Simulation summary

Crystal, Space group, Method, Remark, Energy of mixing from ScGeSbTe4 and ScSnSbTe4 in the I-4m2 structure [meV/atom]
Sc2SnGeSb2Te8, #21, PBEsol, doubtful: the cell and its end members may not have kept one structure, -2.220